First-principles data

baddeleyite (zirconia), nitrogen-chlorine pair (NO–ClO), charge +1, spin 1/2, on the O site with 3 Zr at a mean 2.09 Å and the O site with 3 Zr at a mean 2.09 Å, about C1 symmetry, nucleus: Zr with 5 O at 2.05 to 2.19 Å, 1 N at 2.23 Å and 1 Cl at 2.45 Å, 2.23 Å from the atom with the most spin by DD-PBE0 on HSE06 geometries (remark: this charge is never the stable one; the isotropic part lacks core polarization) -> anisotropic component (A∥ − A_iso)/2 of the ⁹¹Zr hyperfine tensor 0.50 MHz
short-circuited W(110)/Pca2_1-Hf0.5Zr0.5O2(001)/W(110) heterostructure, 8 cation planes thick, ordered alloy, bcc W strained to fit the film, abrupt single-domain model, polarization counted from cubic fluorite, with Sr in place of all the outermost cations and 1 O removed for each outermost cation at its top interface, polarized away from the top interface by r²SCAN+rVV10 (remark: not checked against measurements) -> electric field in the film perpendicular to the interfaces (positive in the polarisation direction) 5.9 MV/cm